Calculated properties

PBE gives Ca2La3Ge3 (space group P6_3/mcm) a ρ_calc of 5.04 g/cm^3, a formation energy with respect to competing phases of 1 meV/atom, an atomization energy per atom of 4.18 eV/atom and a density of states at the Fermi level of 0.33 per eV per atom. r²SCAN predicts that YZrSb (space group I4/mmm) has a ρ_calc of 6.57 g/cm^3, a formation energy with respect to competing phases of 15 meV/atom, an atomization energy per atom of 5.06 eV/atom and a density of states at the Fermi level of 0.92 per eV per atom. r²SCAN gives NaLaCo4B4 (space group P4/mmm) a ρ_calc of 5.67 g/cm^3, a formation energy with respect to competing phases of 128 meV/atom, an atomization energy per atom of 5.08 eV/atom and a density of states at the Fermi level of 0.22 per eV per atom. r²SCAN predicts that sodium thioarsenate (space group Cmc2_1) has a ρ_calc of 2.17 g/cm^3, a formation energy with respect to competing phases of 61 meV/atom and an atomization energy per atom of 3.10 eV/atom. r²SCAN gives MgPdIn (space group F-43m) a ρ_calc of 6.45 g/cm^3, a formation energy with respect to competing phases of 52 meV/atom, an atomization energy per atom of 3.23 eV/atom and a density of states at the Fermi level of 0.44 per eV per atom. r²SCAN predicts that LaAuSn (space group P-6m2) has a ρ_calc of 9.54 g/cm^3, a formation energy with respect to competing phases of 44 meV/atom, an atomization energy per atom of 4.45 eV/atom and a density of states at the Fermi level of 0.24 per eV per atom. r²SCAN gives MoRu2B2 (space group Cmmm) a ρ_calc of 9.76 g/cm^3, a formation energy with respect to competing phases of 217 meV/atom, an atomization energy per atom of 6.26 eV/atom and a density of states at the Fermi level of 0.45 per eV per atom. r2SCAN+rVV10 predicts that Rb2SbCl5 (space group I4mm) has a ρ_calc of 3.16 g/cm^3, a formation energy with respect to competing phases of 18 meV/atom and an atomization energy per atom of 3.11 eV/atom.